Computed values

heavily calcium-doped InAs (F-43m, 1.1×10²¹ dopant atoms/cm³ on 6.25% of the indium sites) (neutral dopant repeated periodically, cell clamped at the dopant-free r2SCAN+rVV10 lattice, SO coupling ignored) was studied in r²SCAN (remark: not checked against measurements), where its number of free holes per dopant atom equals 1.

An H on metal at an O vacancy holding one H (charge +1) in In-Ga-Zn oxide (amorphous, 1:4:1 metal atomic ratio) was studied in r²SCAN (remark: such values missed their lab check, which had only other elements; a learned potential made the glass; some sites include a lasting rearrangement of the glass), where its mean magnitude of the nuclear quadrupole coupling constant C_Q of ²H over the 3 sites bonded to 1 Ga and 1 Zn equals 0.084 MHz and its mean magnitude of the nuclear quadrupole coupling constant C_Q of ²H over the 3 sites bonded to 1 In and 1 Ga equals 0.068 MHz.

H2 on Ru(10-15) in the presence of preadsorbed acac (2.4 ligands/nm²) (1.69 nm² cell, acac: acetylacetonate) was studied in RPBE//rev-vdW-DF2 (remark: the same calculation in rev-vdW-DF2 missed its lab check on clean surfaces; it may split as it lands; the clean surface's cell may differ in width), where its shift in adsorption energy vs. the clean surface (positive if weaker) equals 0.32 eV.

Cr in an interstitial position (Cr_i) in cubic ordered AlSb0.125As0.875 (F-43m) (ordered alloy, under the most favorable growth conditions for the defect, Δμ_Cr = -0.11 eV relative to the elemental phase) was studied in r2SCAN with HSE06 band edges (remark: a lower state may be missing; the defect may not keep this charge in a larger cell; an unsure finite-size correction; not checked against measurements), where its formation energy (charge +3, Fermi level at VBM) equals 1.04 eV.